Calculated properties

| formula | symmetry | method | E_form [eV atom⁻¹] |
|---|---|---|---|
| ZrCd | Pmma, no. 51 | r²SCAN | -0.1 |
| Bi2S2IBr | Pmc21 | rev-vdW-DF2 | -0.5 |